Calculated properties

Q: What does LC-ωPBE-D3(BJ)/SMD//B3LYP-D4 give for the aqueous cleavage of the Si-P bond of SiH2(OH)-PH2 (a cluster model of phosphorus-doped silicon) by OH⁻ with N(CH3)4⁺ (3 further explicit waters, etchant at 1 mol/L, its parts already together, associative path) (remark: this method missed its lab check)?
A: The Gibbs energy barrier at 25 °C (largest rise from the reactants or any minimum reached first) is 55.4 kJ/mol and the log10 of the Eyring rate per bond in s⁻¹ (25 °C, 1 mol/L of preassociated etchant) is 3.1.

Q: What does ωB97M-V/SMD//B3LYP-D4 give for the cleavage of the Hf–O bond by aqueous H2PO4⁻ in the Hf(OH)3-OHf(OH)3 cluster model of HfO2 (3 additional explicit water molecules, 1 M etchant, pathway in which the metal first binds the incoming group) (remark: this method missed its lab check; the metal has fewer neighbors than in many solids, so may react far more easily than its film; the metal may hold too few waters; ωB97M-V's barriers on metals are below measured ones; forms with a further bridge, which can be much lower, were left out)?
A: The Gibbs energy barrier at 25 °C (largest rise from the reactants or any minimum reached first) is 43.7 kJ/mol and the log10 of the Eyring rate per bond in s⁻¹ (25 °C, 1 mol/L of etchant) is 5.1.

Task: estimate the ωB97M-V/SMD//B3LYP-D4 result for the cleavage of the Si–O bond by aqueous HF2⁻ in the Si(OSiH3)F2-OSiH3 cluster model of SiO2 (1 further explicit water, [etchant] = 1 M, associative path, not the lowest found) (remark: this method missed its lab check; with so few waters the barrier may be far off).
Answer: Gibbs energy barrier at 25 °C (largest rise from the reactants or any minimum reached first) 39.2 kJ/mol

Q: What does r2SCAN-D4/SMD//B3LYP-D4 give for the aqueous cleavage of the Ga-O bond of Ga(OH)2(H2O)-OZn(OH)(H2O)2 (a cluster model of an oxide of In, Ga, Zn or Sn, such as IGZO or ITO) by water (microsolvated by 3 additional waters, hydrolysis in pure water) (remark: this method missed its lab check; the metal has fewer neighbors than in many solids, so may react far more easily than its film; the metal may hold too few waters; ωB97M-V's barriers on metals are below measured ones; forms with a further bridge, which can be much lower, were left out)?
A: The Gibbs energy barrier at 25 °C (largest rise from the reactants or any minimum reached first) is 33.4 kJ/mol and the log10 of the Eyring rate per bond in s⁻¹ (25 °C, in pure water) is 6.9.

Task: estimate the ωB97M-V/C-PCM//B3LYP-D4 result for the oxidative reaction of H2SO5 with the Ge–H bond of Ge(SiH3)3–H (a molecular model of SiGe) in aqueous medium (concerted oxidation pathway, 3 extra explicit waters, 1 mol L⁻¹ pre-associated etchant) (remark: this method missed its lab check; B3LYP-D4 and ωB97M-V disagree, so the saddle may be misplaced; probably too high, as this functional overestimates saddles with a long O-O bond; ωB97M-V's barriers for Ge and SiGe are far above those from measured etch rates).
Answer: Gibbs energy barrier at 25 °C (largest rise from the reactants or any minimum reached first) 137.4 kJ/mol and log10 of the Eyring rate per bond in s⁻¹ (25 °C, 1 mol/L of preassociated etchant) -11.3

Q: What does ωB97M-V/C-PCM//B3LYP-D4 give for the oxidative attack of H2O2 on the Si–Ge bond of the SiH2(GeH3)–GeH3 cluster model of SiGe in water (2 additional explicit water molecules, 1 M etchant, single-step oxidation, alternative to the lowest pathway found) (remark: this method missed its lab check; ωB97M-V's barriers for Ge and SiGe are far above those from measured etch rates)?
A: The Gibbs energy barrier at 25 °C (largest rise from the reactants or any minimum reached first) is 142.8 kJ/mol.

Q: What does LC-ωPBE-D3(BJ)/SMD//B3LYP-D4 give for wet-etch cleavage of the Si-C bond of SiF3-CF3 by HF2⁻ in water (cluster stand-in for an as-deposited or plasma-exposed low-k film) (associative attack at 1 molar etchant, with 3 more water molecules included explicitly) (remark: this method missed its lab check)?
A: The Gibbs energy barrier at 25 °C (largest rise from the reactants or any minimum reached first) is 116.0 kJ/mol and the log10 of the Eyring rate per bond in s⁻¹ (25 °C, 1 mol/L of etchant) is -7.5.

Q: What does r2SCAN-D4/SMD//B3LYP-D4 give for attack of two HF on the Si–O bond of Si(OH)3-OB(OH)2 (borosilicate glass cluster model) in water (3 additional explicit water molecules, 1 M preassociated etchant, alternative associative pathway, not the lowest path found) (remark: this method missed its lab check)?
A: The Gibbs energy barrier at 25 °C (largest rise from the reactants or any minimum reached first) is 48.2 kJ/mol.

Q: What does ωB97M-V/SMD//B3LYP-D4 give for the aqueous cleavage of the Si-O bond of Si(CH=CH2)(CH3)2-OSiH3 (a cluster model of a silylated oxide or low-k film) by F⁻ (associative attack at 1 molar etchant, with 3 more water molecules included explicitly) (remark: this method missed its lab check)?
A: The Gibbs energy barrier at 25 °C (largest rise from the reactants or any minimum reached first) is 82.8 kJ/mol, the log10 of the Eyring rate per bond in s⁻¹ (25 °C, 1 mol/L of etchant) is -1.7 and the log10 of the second-order Eyring rate constant per bond in L mol⁻¹ s⁻¹ (25 °C, dilute limit) is -1.7.

Q: What does ωB97M-V/SMD//B3LYP-D4 give for breaking of the Si-O bond in SiF3-OAl(OH)3⁻ by HF2⁻ in aqueous solution, with the anion as a cluster model of a silicate of Al (associative attack at 1 molar etchant, with 3 more water molecules included explicitly) (remark: this method missed its lab check; continuum solvation is poor at so high a charge; another path, with a much lower barrier, may be taken instead; the metal has fewer neighbors than in many solids, so may react far more easily than its film; the metal may hold too few waters; forms with a further bridge, which can be much lower, were left out)?
A: The Gibbs energy barrier at 25 °C (largest rise from the reactants or any minimum reached first) is 35.3 kJ/mol and the log10 of the Eyring rate per bond in s⁻¹ (25 °C, 1 mol/L of etchant) is 6.6.

Task: estimate the ωB97M-V/C-PCM//B3LYP-D4 result for Si–N bond cleavage by aqueous OH⁻ in the silicon nitride cluster model SiF3-NHSiH3 (associative attack at 1 molar etchant, with 2 more water molecules included explicitly) (remark: this method missed its lab check; ωB97M-V's Si-N barriers are far below those from measured etch rates).
Answer: Gibbs energy barrier at 25 °C (largest rise from the reactants or any minimum reached first) 64.0 kJ/mol and log10 of the Eyring rate per bond in s⁻¹ (25 °C, 1 mol/L of etchant) 1.6

Q: What does ωB97M-V/C-PCM//B3LYP-D4 give for the aqueous cleavage of the Si-Br bond of Si(SiH3)3-Br (a cluster model of silicon after a halogen's etch) by H3PO4 (3 further explicit waters, etchant at 1 mol/L, associative path) (remark: this method missed its lab check)?
A: The Gibbs energy barrier at 25 °C (largest rise from the reactants or any minimum reached first) is 23.4 kJ/mol and the log10 of the Eyring rate per bond in s⁻¹ (25 °C, 1 mol/L of etchant) is 8.7.

Task: estimate the r2SCAN-D4/SMD//B3LYP-D4 result for the cleavage of the In–O bond by aqueous F⁻ in the InCl2(H2O)-OIn(OH)2(H2O) cluster model of In2O3 (3 additional explicit water molecules, 1 M etchant, pathway in which the metal first binds the incoming group) (remark: this method missed its lab check; the metal has fewer neighbors than in many solids, so may react far more easily than its film; the metal may hold too few waters; ωB97M-V's barriers on metals are below measured ones; forms with a further bridge, which can be much lower, were left out).
Answer: Gibbs energy barrier at 25 °C (largest rise from the reactants or any minimum reached first) 40.7 kJ/mol and log10 of the Eyring rate per bond in s⁻¹ (25 °C, 1 mol/L of etchant) 5.7

Q: What does ωB97M-V/C-PCM//B3LYP-D4 give for neutral hydrolysis in water of the Si–C linkage in Si(OH)3–CH2F (cluster model of a low-k film as made or after plasma exposure) (neat H₂O, associative path, 3 added explicit H₂O) (remark: this method missed its lab check)?
A: The Gibbs energy barrier at 25 °C (largest rise from the reactants or any minimum reached first) is 181.8 kJ/mol and the log10 of the Eyring rate per bond in s⁻¹ (25 °C, in pure water) is -19.1.

Q: What does ωB97M-V/SMD//B3LYP-D4 give for the bond-cleaving attack of water, assisted by NH3, on the Si–O bond of the SiON cluster model Si(NH2)2(OH)-OSiH3 in the aqueous phase (extra explicit waters: 3, etchant: 1 M, mechanism: associative, path: alternative to the lowest found) (remark: this method missed its lab check)?
A: The Gibbs energy barrier at 25 °C (largest rise from the reactants or any minimum reached first) is 78.4 kJ/mol.

Q: What does r2SCAN-D4/SMD//B3LYP-D4 give for Si(OH)3–GeH3 + H2O (aqueous Si–Ge cleavage assisted by H3PO4, SiGe cluster model) (associative attack at 1 molar etchant, with 3 more water molecules included explicitly) (remark: this method missed its lab check; ωB97M-V's barriers for Ge and SiGe are far above those from measured etch rates)?
A: The Gibbs energy barrier at 25 °C (largest rise from the reactants or any minimum reached first) is 80.5 kJ/mol and the log10 of the Eyring rate per bond in s⁻¹ (25 °C, 1 mol/L of etchant) is -1.3.

Q: What does r2SCAN-D4/SMD//B3LYP-D4 give for HF-mediated Si–O bond scission in the SiO2 model cluster Si(OH)F2-OSiH3 in water (no explicit water beyond the model, etchant concentration 1 mol·L⁻¹, secondary associative path (not the lowest found)) (remark: this method missed its lab check)?
A: The Gibbs energy barrier at 25 °C (largest rise from the reactants or any minimum reached first) is 92.9 kJ/mol.

Q: What does ωB97M-V/C-PCM//B3LYP-D4 give for the aqueous hydrolysis of the silicon model compound SiH2(SiH3)-SiH3 at the Si-Si bond (in pure water, 4 extra waters treated explicitly, direct reaction without adduct formation, not the most favorable pathway found) (remark: this method missed its lab check)?
A: The Gibbs energy barrier at 25 °C (largest rise from the reactants or any minimum reached first) is 139.6 kJ/mol.

Task: estimate the DLPNO-CCSD(T)/CBS//B3LYP-D4 plus ωB97M-V/SMD solvation result for neutral aqueous hydrolysis of Si(OH)F2–OSiH3 (a cluster mimicking SiO2) at the Si–O bond (no explicit water beyond the model, etchant concentration 1 mol·L⁻¹, secondary associative path (not the lowest found)) (remark: this method missed its lab check; the vibrations don't confirm a saddle).
Answer: Gibbs energy barrier at 25 °C (largest rise from the reactants or any minimum reached first) 132.2 kJ/mol

Q: What does LC-ωPBE-D3(BJ)/SMD//B3LYP-D4 give for the aqueous cleavage of the Ga-Sb bond of Ga(OH)2(H2O)-SbH2 (a cluster model of GaSb) by HBr (3 further explicit waters, etchant at 1 mol/L, its parts already together, a path on which the metal first binds the new group) (remark: this method missed its lab check; the metal has fewer neighbors than in many solids, so may react far more easily than its film; the metal may hold too few waters; ωB97M-V's barriers on metals are below measured ones)?
A: The Gibbs energy barrier at 25 °C (largest rise from the reactants or any minimum reached first) is 93.4 kJ/mol and the log10 of the Eyring rate per bond in s⁻¹ (25 °C, 1 mol/L of preassociated etchant) is -3.6.

Q: What does PBE0-D3(BJ)/SMD//B3LYP-D4 give for H3PO4-assisted hydrolysis of the B-O bond in B(OH)F-OSi(OH)3 (a borosilicate glass cluster model) in aqueous solution (associative attack at 1 molar etchant, with 3 more water molecules included explicitly) (remark: this method missed its lab check; rough, as its top isn't a saddle)?
A: The Gibbs energy barrier at 25 °C (largest rise from the reactants or any minimum reached first, even off the path) is 48.7 kJ/mol and the log10 of the Eyring rate per bond in s⁻¹ (25 °C, 1 mol/L of etchant) is 4.3.

Task: estimate the r2SCAN-D4/SMD//B3LYP-D4 result for hydrated F⁻ cleaving the Si-Si bond of SiH3-SiH3, a cluster model of silicon (associative attack at 1 molar etchant, with 6 more water molecules included explicitly) (remark: this method missed its lab check; rough, as its top isn't a saddle).
Answer: Gibbs energy barrier at 25 °C (largest rise from the reactants or any minimum reached first) 92.8 kJ/mol and log10 of the Eyring rate per bond in s⁻¹ (25 °C, 1 mol/L of etchant) -3.5

Task: estimate the r2SCAN-D4/SMD//B3LYP-D4 result for the aqueous cleavage of the In-As bond of In(OH)2(H2O)-AsH2 (a cluster model of InAs) by OH⁻ (6 further explicit waters, etchant at 1 mol/L, hydrolysis) (remark: this method missed its lab check; the metal has fewer neighbors than in many solids, so may react far more easily than its film; the metal may hold too few waters; ωB97M-V's barriers on metals are below measured ones).
Answer: Gibbs energy barrier at 25 °C (largest rise from the reactants or any minimum reached first) 98.5 kJ/mol and log10 of the Eyring rate per bond in s⁻¹ (25 °C, 1 mol/L of etchant) -4.5

Q: What does ωB97M-V/C-PCM//B3LYP-D4 give for the aqueous cleavage of the Si-H bond of SiH2(CH3)-H (a cluster model of hydrogen-rich SiC or SiCO) by F⁻ (3 further explicit waters, etchant at 1 mol/L, an alternative to the lowest path found, associative path) (remark: this method missed its lab check; rough, as a constrained structure stands in for a saddle)?
A: The Gibbs energy barrier at 25 °C (largest rise from the reactants or any minimum reached first) is 107.3 kJ/mol.